We ran PBEsol on Ba2MnZn2As2O2 in I4/mmm (spins alternating (110) planes) and found that its density of states within about 0.4 eV of the Fermi energy is 0.187 states/eV per atom, its maximum spin magnetic moment on a single atom is 4.105 μ_B and its energy relative to the FM-initialized state is 51.44 meV per Mn atom.
When Lu$_{3}$Si in Pm$\bar{3}$m, #221 is calculated with PBEsol, the density of states within about 0.4 eV of the Fermi energy is 0.943 states/eV per atom.
We ran PBEsol on PbSnRh$_{6}$ in C2/m, #12 (atomic ordering with C2/m symmetry) and found that its density of states within about 0.4 eV of the Fermi energy is 1.100 states/eV per atom and its relative energy E$_{rel}$ (reference: Cmmm ordering) is -2.013 meV/atom.
We ran LDA on SnFe$_{3}$S$_{2}$ in P6$_{3}$/mmc, #194 and found that its density of states within about 0.4 eV of the Fermi energy is 0.842 states/eV per atom, its spin polarization near E$_{F}$ is -25.92 %, its Hill shear modulus is 22.35 GPa, its aggregate Young's modulus Y (VRH) is 59.58 GPa, its C$_{11}$ is 191.4 GPa and its C$_{12}$ is 135.3 GPa.
When Hf2MnPt9 in P4/mmm (no spin) is calculated with AM05, the density of states within about 0.4 eV of the Fermi energy is 1.065 states/eV per atom.
When Zn$_{6}$AuMn in P4/mmm, #123 (alternating spin-up and spin-down (100) planes) is calculated with r²SCAN, the density of states within about 0.4 eV of the Fermi energy is 0.362 states/eV per atom and the maximum spin magnetic moment on a single atom is 3.469 μ_B.
When InMgPd$_{8}$Pt$_{2}$Ge$_{2}$ in I4/mmm, #139 (+2.4% isotropic strain within the (001) plane) is calculated with MS-B86bl, the density of states within about 0.4 eV of the Fermi energy is 0.657 states/eV per atom.
We ran HSE12 on Sc4Mn2Fe2Si3Ge in Pm (+1.5% biaxial strain in the (010) plane) and found that its density of states within about 0.4 eV of the Fermi energy is 0.253 states/eV per atom, its spin polarization near E$_{F}$ is -47.69 % and its maximum spin magnetic moment on a single atom is 4.064 μ_B.